AuCuSn8 [C222], (010) surface, 11.7 Å slab
functional: DFT (PBE)
remark: doubtful
density of states within about 0.2 eV of the Fermi level: 0.516 states/eV per atom

Be2CaGe2 [P4/nmm], (100) surface, 12.1 Å slab
functional: DFT (LDA)
density of states within about 0.2 eV of the Fermi level: 0.220 states/eV per atom

ZrN [P63/mmc], (10-10) surface, 5.5 Å film
functional: DFT (LDA)
density of states within about 0.2 eV of the Fermi level: 0.470 states/eV per atom

CuNi2 [P-3m1]
functional: DFT (PBE)
density of states within about 0.2 eV of the Fermi level: 1.380 states/eV per atom
mean Fermi velocity: 2.415 10⁵ m/s
spin polarisation near the Fermi level: -69.73 %
largest spin moment on one atom: 0.456 μB